Calculated properties

r2SCAN+rVV10 gives the reaction Si-N + H2S → Si-SH + H-N of one molecule with one Si-N bond in a-SiCN:H (39 at.% H, Si36N22C28H54) (Si bonded to 2 N and 2 C is attacked and N bonded to 1 H and 2 Si leaves, its remaining bonds at 116° and 118° to the one 1.77 Å bond chosen for a low TS) (remark: this method missed its lab check on reaction energies; the glass is a bond-switching model; the attacked bond doesn't fully break) a free energy change of the reaction at 25 °C with every gaseous species at 1 bar of 0.28 eV, a free energy change of the reaction at 400 °C with every gaseous species at 1 bar of 0.92 eV and a free energy change of the reaction at 900 °C with every gaseous species at 1 bar of 1.73 eV.
PBEsol on rescaled r2SCAN geometries predicts that cleavage on the (10-10) plane of Be (space group P63/mmc) (cut between atomic planes 1.31 Å apart) (remark: not checked against measurements) has a work of cleavage into two relaxed (1×1) surfaces of 4.19 J/m2, a sum of the unrelaxed surface energies of the two cleavage faces (γ_1 + γ_2) of 4.33 J/m2 and a maximum traction under rigid separation (estimated at the r2SCAN peak-traction opening) of 34.0 GPa.
harmonic transition-state theory on RPBE//rev-vdW-DF2 predicts that the splitting of surface-bound C2H2 into 2 surface-bound CH fragments on iridium(111) with a pre-existing silicon coverage of 16.5 atoms per nm² (slab cell with a surface area of 1.03 nm²) (remark: the layer has a lower arrangement that the search missed; the surface itself rearranges; the layer is metastable) has a log10 of the reactive sticking coefficient at 300 °C of 0.0.
PBE0-D3(BJ)//ωB97X-D3(BJ) predicts that the gas-phase dissociative electron attachment e⁻ + IrOF2 → IrOF + F⁻ (remark: not checked against measurements) has a thermodynamic energy threshold E_thr at 0 K of 0.13 eV.
PBEsol + dilute-defect thermodynamics predicts that RuSi (space group Pm-3m) (0.2 at.% excess Si) (remark: the same calculation in r2SCAN missed its lab check on diffusion in compounds; a lower path may exist) has a Q_eff (300 °C, Ru interstitial, formation + migration) of 9.61 eV and a Q_eff (300 °C, Si interstitial, formation + migration) of 5.83 eV.
transition-state theory on rev-vdW-DF2//r2SCAN+rVV10 (no better than guessing on published processes) gives the initial uptake of tricarbonyl(trimethylenemethane)ruthenium after the inhibitor 3-hexyne (100 Pa; a full layer wherever it stays) on bare Co(0001) versus amorphous SiO2 with 4.1 OH per nm² (precursor at 10 Pa) (remark: this method missed its lab check on sticking probabilities; first steps on ideal surfaces, not a film's selectivity; one patch of a glass that a learned potential made; the reference surface relaxed to a lower form; the slab has a lower form; this approach missed its lab check on selectivity; uptake on Co(0001) is rough) a log10 of the uptake rate ratio of Co(0001) to SiO2 at 150 °C of -22.6.
r2SCAN+rVV10 predicts that a shorted capacitor of tetragonal (P4mm) PbTiO3 (001) between SrO-ended SrRuO3(001) electrodes (17 cation planes thick, ending in TiO2, at -3% biaxial strain, cubic perovskite SrRuO3 strained to fit the film, abrupt single-domain model, at the interface that the polarization points away from) (remark: not checked against measurements) has an out-of-plane separation Δz between the film's outermost cations and the electrode's terminating plane of 2.34 Å, an electrode rumpling (first atomic layer) of 0.48 Å, a Q_Bader/A of the electrode's nearer half of 3.49 e/nm², a mean Bader charge on the outermost oxygen atoms of the film of -1.28 e and a maximum protrusion of film oxygen beyond the film's outermost cations of 0.42 Å.
transition-state theory on optB88-vdW//r2SCAN+rVV10 (no better than guessing on published processes) predicts that the initial uptake of tetrakis(dimethylamido)molybdenum after the inhibitor aniline (100 Pa; a layer with a one-molecule gap in each cell wherever it stays) on bare W(110) versus amorphous Si3N4 with 4.3 NH2 and 4.3 NH per nm² (gas-phase precursor at a pressure of 10 Pa) (remark: r2SCAN+rVV10 missed its lab check on sticking probabilities; first steps on ideal surfaces, not a film's selectivity; one patch of a glass that a learned potential made; the reference surface relaxed to a lower form; the slab has a lower form; this approach missed its lab check on selectivity; uptake on W(110) may be too high) has a log10 of the uptake rate ratio of W(110) to Si3N4 at 150 °C of 3.6, a log10 of the uptake rate ratio of W(110) to Si3N4 at 250 °C of 4.2 and a log10 of the uptake rate ratio of W(110) to Si3N4 at 350 °C of 4.6.
ωB97M-V/C-PCM//B3LYP-D4 predicts that the aqueous reaction CH3C(O)OOH + SiH(OH)(SiH3)(SnH3) → CH3COOH + Si(OH)2(SiH3)(SnH3) (undissociated molecules at 1 mol/L in pure water, no explicit solvent) (remark: checked against only a few measurements) has a ΔG_rxn at 25 °C of -430.7 kJ/mol.
a collision-limit estimate on ωB97M(2)//PBE0-D3(BJ) with Lindemann falloff predicts that the gas-phase reaction Al(CH3)F2 → Al(CH3)F + F (remark: not checked against measurements) has an upper-limit log10 k (k in s⁻¹) at 300 °C with 100 Pa of N2 as bath gas of -42.5.
CCSD(T)//ωB97X-D3(BJ) gives the gas-phase dissociative electron attachment e⁻ + BH(NHMe)2 → BH(NHMe) + NHMe⁻ (remark: not checked against measurements) a thermodynamic energy threshold E_thr at 0 K of 4.80 eV.
r2SCAN-D4//ωB97X-D3(BJ) gives the gas-phase dissociative electron attachment e⁻ + MoCpCl → MoCl + Cp⁻ (remark: not checked against measurements) a thermodynamic energy threshold E_thr at 0 K of 1.91 eV.
optB88-vdW//rev-vdW-DF2 predicts that an adlayer of NH2 on the Si termination of CoSi2(111) (slab cell with a surface area of 1.12 nm²) (remark: not checked against measurements; the surface itself rearranges; may be far too high, as forms that rebuild the surface were set aside) has an adsorbate formation energy averaged over the layer, 17.0 nm⁻², with chemical potentials set by NH3(g) and H2(g) of 0.02 eV.
detailed balance with unit sticking on optB88-vdW//rev-vdW-DF2 predicts that cyclo-CH2CH2CH2CH2CHCH adsorbed on Ru(0001) (remark: the same calculation in rev-vdW-DF2 missed its lab check on binding energies) has a log10 of the rate constant for desorption in s⁻¹ at 200 °C of 2.6, a log10 of the rate constant for desorption in s⁻¹ at 300 °C of 5.1 and a log10 of the rate constant for desorption in s⁻¹ at 400 °C of 6.9.
DFT-r2SCAN gives an In atom (bonded to 6 O at 2.05 to 2.48 Å) in amorphous InGaZnO_x (In/Ga/Zn molar ratio 3/1/2) (sample 5, generated by quenching, no defect introduced) (remark: such values missed their lab check, which had only other elements; a learned potential made the glass) a ¹¹⁵In quadrupolar coupling constant C_Q of -283 MHz and a η (EFG) of 0.76.
r2SCAN+rVV10 predicts that the reaction [C6H5N]H* + MoO2Br2 → [C6H5N]MoO2Br* + HBr at a full inhibitor layer of aniline (bound by aniline + OH* → C6H6N* + H2O; 4.5 per nm²), less one molecule per cell, on a-Al2O3 slab with 7.2 surface OH per nm² (in-plane cell area 1.11 nm²) (remark: one patch of a glass that a learned potential made; the slab has a lower form) has a Bader charge on the reacting N atom in the transition state of -1.47 e, a Bader charge on the reacting H atom in the transition state of 0.30 e, a Bader charge on the reacting Mo atom in the transition state of 2.41 e and a Bader charge on the reacting Br atom in the transition state of -0.42 e.
PBEsol on HSE06 geometries gives N on Si's site in β-Si3N4 (space group P63/m) (charge -2, spin 1/2, about C1 symmetry, nucleus: Si with 4 N at 1.72 to 1.77 Å, 2.8 Å from the atom with the most spin) a ∫(ρ↑ − ρ↓) dV over the atom's Voronoi cell of 0.018 electrons.
DD-RSH-CAM gives tungsten replacing scandium in C-type Sc2O3 (substitutional site 8a, coordination number 6 with O ligands, mean bond length at the site 2.12 Å) (remark: spin-orbit coupling matters here, and is left out; less sure for a partly filled d or f shell; the host's gap may be too wide) a triple donor level (3+/2+) above E_v of 3.30 eV, a triple donor level (3+/2+) below E_c of 3.97 eV, a double donor level (2+/+) above E_v of 4.11 eV, a double donor level (2+/+) below E_c of 3.17 eV, a donor level (+/0) above E_v of 4.72 eV and a donor level (+/0) below E_c of 2.55 eV.
r2SCAN-D4//ωB97X-D3(BJ) gives the gas-phase dissociation CClBr3 → CBr3 + Cl (remark: not checked against measurements) a dissociation energy at 0 K of 2.72 eV.
B2GP-PLYP-D3(BJ)//ωB97X-D3(BJ) gives the Zn(OH) + OH dissociation channel of the isolated Zn(OH)2 molecule (remark: not checked against measurements) a dissociation energy at 0 K of 4.18 eV.
r2SCAN+rVV10 gives an unsupported (100) nanosheet comprising 6 cationic layers of orthorhombic Pca21-ZrO2 (polar axis ∥ c, 2 O_ads (peroxide)/26 Å² on each face) (remark: not checked against measurements) an E_surf (mean of both faces, relative to the crystal and free O2 at 0 K) of 2.14 J/m2, an energy above the monoclinic bulk (space group P21/c), with O2 referenced to the free molecule at 0 K of 608.3 meV per cation, an energy of the parent bulk crystal relative to the bulk monoclinic (P21/c) phase of 34.8 meV per cation, a reaction energy per O added to the bare film as a peroxide from O2 (negative if favourable) of 0.302 eV, a vacuum-level difference ΔE_vac between the two sides (absolute value) of 0.00 eV and an IE shift vs. bare film (from bulk E_v, avg. of both faces) of 1.22 eV.
r2SCAN+rVV10 predicts that P42/nmc tetragonal Hf0.5Zr0.5O2, Be on 3.12% of cation sites, compensating O vacancies on 1.56% of O sites (ε_xx = ε_yy = +2% referred to the polar phase's (001) plane, this phase's own lowest-energy orientation, one SQS realization, Zr16Hf15BeO63) (remark: the tetragonal cell is distorted, and is tetragonal only on average) has an effective coordination number of O of 3.0 and a mean bond distance of O to its bonded neighbours of 2.107 Å.
HISS predicts that fluorine replacing oxygen in low quartz (SiO2) (total magnetization (μB): 0 for q = +1, 1 for q = 0) (remark: one charge is never the lowest (negative U); one vibration describes it poorly; such values missed their lab check) has an electron–phonon coupling strength (Huang–Rhys factor) in charge state +1, from the geometry of charge state 0 of 56, an effective vibrational energy ħΩ of the charge +1 state along the +1/0 configuration coordinate of 58 meV, an effective vibrational energy ħΩ of the charge 0 state along the +1/0 configuration coordinate of 43 meV and a 0 K emission peak width (FWHM) for capture of a VBM hole by the 0 charge state of 0.68 eV.
r2SCAN + Landauer transport predicts that the fcc Ir(111) / 1 atomic plane of bcc Mo(110) / fcc Ir(111) junction (listed from the bottom up, matched at 15:14:15 surface cells, strained by up to 1.4%, each crystal's close-packed rows turned from the last one's by 11° then 11°, the two leads twinned) (remark: this method missed its lab check on sharp joins of pure metals; an idealized interface; a layer is distorted or partly rebuilt) has a Sharvin-corrected specific resistance of 0.870 fΩ m², a R̄ of 62.2 % and a conductance per area from the Landauer formula of 0.7145 ×10¹⁵ S/m².